PBEsol predicts that the fcc Cu(111) / 7 atomic planes of N-terminated rock-salt TaN(111) / fcc Cu(111) junction (listed from the bottom up, matched at 13:9:13 surface cells, strained by up to 1.5%, each crystal's close-packed rows turned from the last one's by 14° then 14°, the two leads aligned) (remark: the same calculation in r2SCAN missed its lab check; an idealized interface; a layer is distorted or partly rebuilt; counted to the lower form of the bare face) has a work of adhesion Wad between the bottom Cu layer and the TaN of 1.23 J m-2 and a work of adhesion per unit area of the upper Cu to the TaN of 1.25 J m-2. r2SCAN predicts that P on the Si site complexed with a H interstitial in alpha-quartz silica (net magnetization 0 μB (q = 0), 1 μB (q = -1)) (remark: one charge is never the lowest (negative U); one vibration describes it poorly; from an extrapolated curve; such barriers missed their lab check, and real ones can be far lower) has a classical activation energy for electron capture at charge 0, from the CC diagram of 0.61 eV, an activation barrier for capture of an electron at charge 0, Marcus model of 0.55 eV and a Marcus barrier for hole capture in charge state -1 of 1.12 eV. r2SCAN predicts that the undissociated screw dislocation in cubic gallium arsenide (space group F-43m) (b = 1/2⟨110⟩, line direction ⟨110⟩, lowest-energy core found, periodic dislocation dipole, core separation 20 Å) (remark: not checked against measurements) has a Kb²/4π of 0.358 eV/Å and a volume change per unit length of dislocation of 3.2 Å³/Å. RPBE gives Al3Sc (space group Pm-3m) (L12 structure, in shear on (110) along [1-10], other stresses relaxed) a shear component of the Cauchy stress at an imposed shear strain of 1.4% of 1.00 GPa, a shear component of the Cauchy stress at an imposed shear strain of 3.5% of 2.46 GPa, a shear component of the Cauchy stress at an imposed shear strain of 7% of 4.64 GPa, a shear component of the Cauchy stress at an imposed shear strain of 10.5% of 6.45 GPa, a shear component of the Cauchy stress at an imposed shear strain of 14% of 7.68 GPa and a shear component of the Cauchy stress at an imposed shear strain of 17.5% of 8.33 GPa. rev-vdW-DF2 predicts that the elementary step CH₂CHCCCHCHC* + * → CHCHCCCHCHC* + H* on Ir(100) has a breaking C-H bond distance at the TS of 1.53 Å, a ν‡ (magnitude of the imaginary frequency, fixed slab) of 789 cm^-1, a net atomic Bader charges summed over the adsorbate in the transition state of -0.83 e and a zero-point energy correction to the forward activation energy of -0.14 eV. r2SCAN gives an O atom (bonded to 2 In and 1 Ga; 3.34 Å from the defect) at interstitial H (charge -1; as H on metal; nearest metals Ga at 1.7 Å, In at 1.9 Å, Ga at 3.0 Å, Ga at 3.3 Å and In at 3.3 Å) in amorphous oxide of In and Ga in the atomic ratio 1:2 (remark: not checked against measurements; a learned potential made the glass; usually not the lowest form at this charge; without the cell's charged background, about 0.2 eV higher per unit of positive charge; with the core hole its sign may differ) an initial-state O 1s core-level shift (CLS) from the mean O binding energy in the defect-free film of -0.21 eV and a defect-induced initial-state shift in the O 1s binding energy of the same atom of 0.21 eV. r²SCAN+rVV10 predicts that the etch step (*Ge)3Ge(OCH3) + HCl(g) → (*Ge)2GeCl(OCH3) + *GeH (HCl breaking the Ge-Ge back bond) on mono-H-terminated Ge(111), one H per top-layer Ge (surface area of 1.25 nm² per cell) (remark: not checked against measurements) has an initial-state adsorption energy E_ads (negative values indicate binding) of -0.45 eV and a ΔE from the separated reactants to the product of 0.16 eV. r²SCAN+rVV10 gives the ligand transfer Cl* + Hhfac → hfac* + HCl, which hands hfac to a top Ga atom (originally bonded to 3 N and 2 Cl) on GaN(0001), with three Cl for every four top Ga atoms (1.05 nm² cell) (remark: the polar slab has an unscreened field) an interatomic O-Ga distance in the activated complex (bond made by the reaction) of 1.99 Å, an interatomic H-Cl distance in the activated complex (bond made by the reaction) of 1.32 Å, an interatomic H-O distance in the activated complex (bond cleaved by the reaction) of 1.98 Å and a minimum possible magnitude of the TS imaginary frequency of 349 cm^-1.